Computed values

| Compound | Space group | Functional | Calculated bandgap energy [eV] |
|---|---|---|---|
| HfSi4C5 | P3m1 | HSE06@PBE | 1.86 |